Calculated properties

WMoIrCu₅ (space group No. 38) was studied in DFT (LDA) (remark: doubtful: it includes the strain energy of another functional's geometry), where its energy of formation equals 0.25 eV per atom.

Within PET-MAD-S 1.6 (machine-learned potential), the (111) surface of cubic K2PtBr6 (space group Fm-3m) (5.8 Å film) is found to have a surface energy of 0.08 J/m².

Within DFT (r2SCAN), a (11-20)-oriented KMgNiO₆I surface (space group No. 149) (10.4 Å film) is found to have a largest spin moment on one atom of 0.916 μB.

Within PBE0@PBE, a 2D slab of HfSSe (space group No. 156) (4 layers) (remark: doubtful) is found to have an ionization potential of 6.47 eV.